At the r2SCAN level, Hf₃NiPd₂GaAl₂ in Amm2 shows a ⟨ε_2^inter⟩ (800–2500 nm) of 29.
According to r2SCAN, Mg4PtAu in P4/mmm has a ⟨ε_2^inter⟩ (800–2500 nm) of 27.
At the r2SCAN level, Pd4Cu4Au3 in Immm shows a ⟨ε_2^inter⟩ (800–2500 nm) of 26.
At the r2SCAN level, Sc₃AuAl₃Si₂ in P-62m shows a ⟨ε_2^inter⟩ (800–2500 nm) of 28.
At the r2SCAN level, ordered PdIn₀.₇₅Al₀.₂₅ in R3 shows a ⟨ε_2^inter⟩ (800–2500 nm) of 33.
At the r²SCAN+rVV10 level, Cu₂GeTe₂Se in Imm2 shows a ⟨ε_2^inter⟩ (800–2500 nm) of 13.
At the r²SCAN+rVV10 level, La5BiTe4 in I4/mmm shows a ⟨ε_2^inter⟩ (800–2500 nm) of 3.4.
At the r2SCAN level, NbVW4Mo2 in P-4m2 shows a ⟨ε_2^inter⟩ (800–2500 nm) of 32.
At the r2SCAN level, VCrRhPt in I-4m2 shows a ⟨ε_2^inter⟩ (800–2500 nm) of 47.